Crystal	Space group	System	Functional	Remark	Result
wet-etch step in which aqueous H2O2 breaks the Si-O bond of the SiO2 cluster model Si(OSiH3)3-OH while keeping its own O-O bond	-	associative attack at 1 molar etchant, with 3 more water molecules included explicitly	ωB97M-V/SMD//B3LYP-D4	this method missed its lab check	Gibbs free energy of activation ΔG‡ at 25 °C for the greatest climb from the reactants or any previously reached minimum 87.9 kJ mol⁻¹; per-bond log10 TST rate (rate in s⁻¹) for 1 M etchant at T = 25 °C -2.6; dilute-limit log k at 25 °C (k = second-order Eyring rate constant per bond in M⁻¹ s⁻¹) -2.6
amorphous InGaZnO4 with 6.9 OH per nm²	-	C atom (in C10H14InO4; bonded to 3 H and C; one of 4 alike) of the adsorbed product of the step O-H* + In(acac)3 → O-In(acac)2* + Hacac, coverage 0.86 per nm²	r²SCAN ΔSCF on r²SCAN+rVV10 geometries	not checked against measurements; one small patch, and a learned potential made the glass; the surface is metastable, as it has a lower form; the product may have lower forms	core-level C 1s binding-energy shift (relative to C bonded to 3 H and C in gaseous In(acac)3) -0.59 eV; initial-state part of the C 1s shift (relative to C bonded to 3 H and C in gaseous In(acac)3) 0.29 eV; final-state (screening) part of the C 1s shift (relative to C bonded to 3 H and C in gaseous In(acac)3) -0.88 eV
tetragonal BaTiO3	No. 99	C interstitial (C_i)	r²SCAN with HSE06 band edges	the perfect host is probably unstable at 0 K; a lower state may be missing; such peaks were too low in GaN	peak emission energy Eem for hole capture at charge 0 (if radiative) 1.27 eV
protolytic cleavage of a ligand from Zn(C2H5)2 by CH3CH(CH3)OH yielding Zn(CH3CH(CH3)O)(C2H5) and C2H6 in the gas phase	-	-	PBE0-D3(BJ)//ωB97X-D3(BJ)	the same calculation in ωB97M-V missed its lab check on activation energies	enthalpic barrier at 298 K from infinitely separated reactants along the singlet reaction path 49.2 kJ mol⁻¹
alpha-quartz SiO2	-	N replacing O (N_O), charge 0, spin 1/2, about C1 symmetry, nucleus: O with 2 Si at 1.61 Å, 2.79 Å from the atom with the most spin	DFT-HSE06	-	isotropic part of the ¹⁷O hyperfine tensor 1.03 MHz; electron–nuclear dipolar coupling constant T for ¹⁷O (A∥ = A_iso + 2T) -0.63 MHz; ¹⁷O quadrupole coupling constant -5.34 MHz; quadrupole asymmetry parameter 0.23; net spin within the atom's Voronoi cell 0.002 electrons; p-orbital spin population in the atom's PAW sphere 0.002 electrons
MoNiP	No. 189	r2SCAN lattice parameters and atomic positions	LAK + Boltzmann transport with a constant mean free path	the same calculation in r2SCAN missed its lab check	normal Hall coefficient at 295 K (low field along a, negative for n-type conduction) -6.06 ×10⁻¹⁰ m³/C; low-field ordinary Hall coeff. (295 K, B ∥ c, n-type negative) -6.03 ×10⁻¹⁰ m³/C; directionally averaged low-field Hall coefficient R0 at T = 295 K -6.05 ×10⁻¹⁰ m³/C
alpha-Al2O3	No. 167	C replacing Al (C_Al), charge state +1, off-center C, phonon-carrier scattering neglected, directionally averaged	r²SCAN + T-matrix and Boltzmann transport	this method missed its lab check on dopants that give free carriers; the defect's scattering is probably a little low	κph (T = 300 K, n_def = 1 × 10¹⁷ cm⁻³) 39.5 W m⁻¹ K⁻¹; κ_lat(300 K) at a defect concentration of 1×10¹⁸ cm⁻³ 39.4 W m⁻¹ K⁻¹; phonon thermal conductivity at 300 K and a defect density of 1 × 10¹⁹ cm⁻³ 38.1 W m⁻¹ K⁻¹; κ_latt(300 K) at a defect concentration of 1×10²⁰ cm⁻³ 30.3 W m⁻¹ K⁻¹; lattice thermal conductivity at 300 K for a defect concentration of 1 × 10²¹ cm⁻³ 16.1 W m⁻¹ K⁻¹
tetragonal (P42/nmc) ZrO2 with Ba on 3.12% of the cation sites and compensating vacancies on 1.56% of the O sites	-	clamped to the polar phase's (001) plane at +1% biaxial strain, in its own lowest orientation, one quasi-random Zr31BaO63 cell	HSE06 on r²SCAN+rVV10 geometries	not checked against measurements; the tetragonal cell is distorted, and is tetragonal only on average	energy of the highest filled state with respect to the polar Pca2_1 film's, with the anions as the alignment reference -0.05 eV; E_CBM − E_CBM(polar Pca21 film), aligned at the anions 0.28 eV
hydrogenated amorphous silicon carbonitride (SiCN:H) with 39% H (modelled as Si36N22C28H54)	-	one Xe atom, at one cell's bottleneck, in a ring of 12 Si, 5 C and 7 N atoms, centred 1.47 Å from the nearest atom of the undisturbed glass, closest contact Xe to H 2.54 Å	r²SCAN+rVV10	the glass is a bond-switching model	length of the jump through the saddle point 7.5 Å; max. net displacement of a matrix atom in the diffusion jump 0.6 Å; single-hop migration barrier from the shallower site (coarser settings) 2.93 eV; single-hop migration barrier from the deeper site (coarser settings) 3.51 eV
hydroxylated wurtzite ZnO(0001) (5.6 bridging OH/nm²)	-	surface Zn atom (bonded to 5 O; 1.2 Å below the adsorbate-free surface's top heavy atom; one of 2 alike) beside reacted H2S (split into SH (on Zn) and H (on O)), surface coverage 0.92 nm⁻²	r²SCAN on r²SCAN+rVV10 geometries	the slab has an unscreened polarization field; other products may be lower	ground-state Bader charge of Zn 1.33 e; net Bader charge of the core-ionized zinc atom, core-hole charge included 1.91 e; spread of the Zn 2p3/2 initial-state shifts across like atoms (highest minus lowest) 0.10 eV
Cu	No. 225	H_i diffusion, H in 3-fold Cu coordination at the rate-determining saddle point for three-dimensional diffusion	DFT-r2SCAN	-	d_min(H-Cu) 1.60 Å; distance between the H atom and the closest Cu site of the perfect lattice 1.46 Å; H hop length 1.55 Å
crystalline InGaZnO4 (R3m) at a substitutional Sb doping level of 3.1×10²¹/cm³ (Ga-site fraction 25%)	-	layered Ga/Zn ordering, periodically repeated neutral impurities, r2SCAN lattice of the pure host crystal, spin-orbit coupling not included	TASK on r²SCAN geometries	not checked against measurements; the conduction band edge is ill-defined	conduction band edge shift ΔEc on doping (lowest split level) -1.768 eV; unfolded spectral weight of the lowest component of the split conduction band minimum 53 %; energy shift on doping of the second-lowest component of the split conduction band minimum 1.061 eV; spectral weight of the second-lowest level of the split conduction band edge 44 %
thermal ALD of CoSi2 on Si-terminated CoSi2(111) from Co(acac)3, then SiH3Cl	-	doses: 10 Pa for 2 s then 100 Pa for 10 s, with 5 s purges, acac: acetylacetonate	a mean-field microkinetic model on rev-vdW-DF2 (worse than guessing on published processes)	this model missed its lab check; growth from the precursor alone may be false; the model has no sink for the precursor's carbon, so any that stays limits growth; no growth of CoSi2, with solid C favoured; that may be false, as this functional puts deposition too far uphill	net areal density of Co atoms added per cycle at 200 °C 0.00 atoms/nm²; net areal density of Si atoms added per cycle at 200 °C 0.00 atoms/nm²
isolated system of one neutral selenium atom and one neutral cesium atom	-	lowest state found, E_int/Vnn, with Vnn the nuclear repulsion energy	scalar-relativistic r²SCAN	not checked against measurements	Coulomb screening function at an internuclear distance of 1.3 Å 0.00356; Coulomb screening function at an internuclear distance of 1.4 Å 0.00262; Coulomb screening function at an internuclear distance of 1.5 Å 0.00191; Coulomb screening function at an internuclear distance of 1.6 Å 0.00138; Coulomb screening function at an internuclear distance of 1.8 Å 0.000680; Coulomb screening function at an internuclear distance of 2 Å 0.000268
clean W(110)	-	(tert-butylimido)tris(dimethylamido)tantalum adsorbed on a full inhibitor layer of aniline (bound by aniline → C6H6N* + ½ H2; 2.0 per nm²), supercell area 1.48 nm², p_gas = 10 Pa	transition-state theory on rev-vdW-DF2//r²SCAN+rVV10	not checked against measurements; with estimated vibrations	log10(equilibrium coverage) of the molecularly adsorbed species at 250 °C, as a fraction of sites and with reactions neglected -7.6
gaseous InFCl	-	name: chlorofluoroindium	binary-encounter-Bethe (BEB) theory on Hartree-Fock orbitals with an ωB97M-V threshold	not checked against measurements	ionization rate constant Kiz for Maxwellian electrons at Te = 2 eV 1.5e-16 m³/s; ionization rate constant Kiz for Maxwellian electrons at Te = 3 eV 1.3e-15 m³/s; ionization rate constant Kiz for Maxwellian electrons at Te = 5 eV 9.1e-15 m³/s; ionization rate constant Kiz for Maxwellian electrons at Te = 10 eV 4.9e-14 m³/s